Computed values

When a vacancy on Ga's site in wurtzite GaN (space group P63mc) (charge -3, no free-carrier scattering, 1e20 defects/cm³, averaged over directions) is calculated with HSE06 (partly with r2SCAN force constants) + T-matrix and Boltzmann transport (remark: the same calculation in r2SCAN missed its lab check on dopants that give free carriers; the defect's scattering is probably a little low; a lower structure may have been missed; this charge state may not be the stable one), the phononic thermal conductivity kph at 200 K is 130 W/mK, the phononic thermal conductivity kph at 400 K is 73.8 W/mK and the phononic thermal conductivity kph at 600 K is 54.3 W/mK.
We ran RPBE//r2SCAN+rVV10 on the reaction Al* + 3 F* + 3 Sn(acac)2(g) → Al vacancy + Al(acac)3(g) + 3 SnF(acac)(g) at a top Al atom (originally bonded to 5 F) on α-AlF3(11-20) (1.39 nm² cell) (remark: r2SCAN+rVV10 missed its lab check on which materials etch) and found that its overall ΔE per removed atom is 0.33 eV.